Computed values

Within DFT (r2SCAN), P occupying Ru sites at the coincidence-lattice interface of RuAl(110) against N-terminated TiN(111) (ground-state solute site, one solute per 1.64 nm² of interface, lattice-matched at 13:21 surface cells with a 11.3° twist, TiN strained by 1.7% and -1.2%) (remark: an idealized interface, with no sites tried inside the TiN) is found to have a nearest N neighbor distance of the P solute of 1.73 Å, a q$_{Bader}$ of the P solute of -0.18 e and a volume of the Voronoi polyhedron around the P solute of 12.2 Å3.